Simulation summary

r2SCAN+rVV10 run on monoclinic germanium arsenide finished: V/N = 23.6 Å³/atom
r2SCAN+rVV10 run on KNa2BAs2 in I4/mmm finished: V/N = 27.4 Å³/atom
r2SCAN meta-GGA run on InAlP2 in Pna21 finished: V/N = 22.9 Å³/atom
r2SCAN meta-GGA run on AgSbP2Se6 in P21 finished: V/N = 26.0 Å³/atom